YAu5 (space group F-43m, No. 216) was studied in PBEsol, where its DOS within ~0.2 eV of EF equals 0.500 states/eV per atom, its arithmetic mean of the Voigt and Reuss shear moduli equals 37.28 GPa, its modulus of elasticity (Hill average) equals 103.0 GPa, its elastic tensor component C11 equals 186.6 GPa, its elastic tensor component C12 equals 124.1 GPa and its elastic tensor component C44 equals 41.93 GPa. Within vdW-DF3-opt2, CaAg2GaS4 (space group I-42m, No. 121) is found to have a heat of formation of -0.87 eV/atom. Within r2SCAN, AuAg (space group P4/nmm, No. 129) is found to have a phonon-limited basal-plane resistivity at 300 K of 2.629 μΩ cm, a 300 K lattice-scattering resistivity along c of 3.439 μΩ cm, a λep of 0.192 and an electron mean free path (EMFP) at 300 K of 32.48 nm. Within PBEsol, LiCa2NS (space group P4/mmm, No. 123) is found to have a me* of 0.36 m_0. Within r2SCAN, ordered In0.5Ga0.5P0.5Sb0.5 (space group Pmm2, No. 25) (+3% biaxial strain in the (100) plane) is found to have an a of 4.140 Å, a length of lattice vector b of 4.394 Å, a lattice parameter c of 6.239 Å, a volumetric mass density of 4.934 g/cm^3, an average nearest-neighbor distance of 2.564 Å and a shortest Ga–neighbor distance in the first coordination shell of 2.466 Å. YNi2Al (space group P4/mmm, No. 123) (on the lattice of ScNi2Al) was studied in r2SCAN+rVV10, where its calculated energy band gap equals 0.00 eV. TiVCo2As2 (space group P-4m2, No. 115) was studied in r2SCAN+rVV10, where its calculated energy band gap equals 0.00 eV. Within r2SCAN+SOC, AgCu2I4 (space group P-42m) (+1.2% biaxial strain in the (001) plane) (remark: doubtful: the average over energy may be far from the value at the Fermi level itself, and can even change the other way) is found to have a DOS within ~0.2 eV of EF of 0.686 states/eV per atom.